Calculated properties

At the r2SCAN level, orthorhombic BaCaCdSe3 [Cmcm] (using the BaCaCdS3 cell parameters) shows a lowest optical phonon at the zone centre (negative if imaginary) of 39.47 cm⁻¹, a mean electronic relative permittivity of 5.885 and a long-wavelength refractive index (mean over directions) of 2.426. According to r²SCAN+D3(BJ), triclinic S2Se2TeTi [P-1] ((100) in-plane biaxial strain of +2.4%) has a lowest optical phonon at the zone centre (negative if imaginary) of -48.31 cm⁻¹.